Simulation summary

| formula | space group | system | functional | remark | result |
|---|---|---|---|---|---|
| orthorhombic ZnSiN2 | Pna21 | Br replacing N (site 1 of 2), with 12.5% bromine | DD-RSH-CAM | doubtful: the cells may differ in a second way, such as a distortion that only some of them made, so their differences needn't come from the stated change | theoretical widest band gap in the vicinity of the Fermi level 2.373 eV; theoretical highest occupied to lowest unoccupied eigenvalue gap 2.373 eV |
| In2Rh4LaCa | P-6m2 | neutral Ca vacancy, pure-element reservoirs, 32-atom supercell | HSE06 | doubtful: it includes the strain energy of another functional's geometry | formation enthalpy 4.15 eV |
| Ga5NaS9 | P1 | intermediate defect pair | DD-PBE0 | - | theoretical widest band gap in the vicinity of the Fermi level 2.854 eV; theoretical highest occupied to lowest unoccupied eigenvalue gap 2.854 eV |
| Pt9TiSc2 | P4/mmm | neutral Pt vacancy (site 3 of 4), cell size N_atoms = 24 | HISS | - | D(E) averaged from about 0.4 eV below to about 0.4 eV above EF 0.412 states/eV per atom |
| MoTa2N3 | P-6m2 | neutral Mo vacancy, pure-element reservoirs, 24-atom supercell | LDA | doubtful: it includes the strain energy of another functional's geometry | formation enthalpy 1.49 eV |
| TaSr2NO3 | Cmcm | - | r²SCAN+D3(BJ) | - | theoretical widest band gap in the vicinity of the Fermi level 1.385 eV; theoretical highest occupied to lowest unoccupied eigenvalue gap 1.385 eV |
| NiSbAs(0 1 0) surface | Pmn21 | film 9.8 angstroms in thickness | WC | doubtful: it includes the strain energy of another functional's geometry | γ_surf 1.21 J/m2 |
| Ga5In3P8 | Amm2 | Si replacing P (site 1 of 5), 1/16 substitution | MACE-MPA-0+D3(BJ) (machine-learned potential) | - | ΔE_sub 1.16 eV |
| BeNaP(11-20) surface | P-6m2 | film 20.1 angstroms in thickness | HSE06 | - | theoretical minimum vertical band gap 1.681 eV |
| HgCdMg2Se4(0 1 0) surface | Cm | film 8.6 angstroms in thickness | HSE06 | - | electron affinity (EA) 3.91 eV |
| Ti2ZrTe6 | P-31m | 2D sheet, thickness 1 layer | PBEsol+DMFT | - | max. long-lived d moment (PM state) 0.118 μB; maximum instantaneous local moment of a d shell 1.519 μB; quasiparticle mass renormalization 1.129 |
| TiRhSi | Pnma | - | HSE06 | - | incompressibility 210 GPa |